Computed values

r2SCAN meta-GGA run on a-InGaZnO4 (cooling rate 270 K/ps), Zn atom (with a share of the trapped electrons; neighbours O at 2.02, 2.04 and 2.19 Å; nearest metal Ga at 2.64 Å; 1.73 Å from the defect) at an O vacancy (charge 0; the missing O was bonded to 1 In, 2 Ga and 1 Zn; nearest metals Ga at 1.5 Å, Zn at 1.7 Å, Ga at 2.4 Å, In at 2.5 Å and In at 3.5 Å) (remark: such values missed their lab check; a learned potential made the glass) finished: zinc-67 quadrupolar coupling C_Q = 19.0 MHz, asymmetry ηQ of the quadrupole coupling tensor = 0.45